incoming C atom adsorbed on Ir(111) with 3.9 N per nm² already on the surface, 1.03 nm² surface supercell by rev-vdW-DF2 -> shortest bond from adsorbate C to surface Ir 1.94 Å